V$_2$CSn MAX phase; AM05; density of states within about 0.2 eV of the Fermi energy 0.731 states/eV per atom